Calculated properties

## cubic lithium tetrafluoroborate (P-43m)
HSE06@PBE results
calculated bandgap: 10.91 eV

## CdHgZnS3 (P3m1), -2.4% biaxial strain in the (0001) plane
PBE+U results
calculated bandgap: 0.50 eV

## trigonal ordered W$_{0.5}$Mo$_{0.5}$S$_{0.5}$Te$_{1.5}$ (P3m1), +1% [11-20] uniaxial strain
HSEsol results
calculated bandgap: 0.82 eV

## rhombohedral tungsten ditelluride (R3m)
PBE0+SOC results
calculated bandgap: 1.56 eV
lab value: WTe2 (1T', 6-layer polytype): band gap 0.06 eV (quantum spin Hall monolayer on bilayer graphene/6H-SiC, ARPES)

## trigonal ordered ZnS$_{0.625}$Se$_{0.375}$ (P3m1), +2% biaxial (0001) strain at constant perpendicular cell length
DFT-PBEsol results
calculated bandgap: 1.32 eV

## AuInSn (Cm), +1% biaxial strain in the (001) plane
DFT (LDA) results
calculated bandgap: 0.00 eV

## orthorhombic thallium cadmium triiodide (Cmcm)
HSE06@PBE results
calculated bandgap: 2.85 eV

## rhombohedral In$_4$NAs$_3$ (R3m), (10-10) biaxial strain, ε = +2.4%
DFT (LDA) results
calculated bandgap: 0.00 eV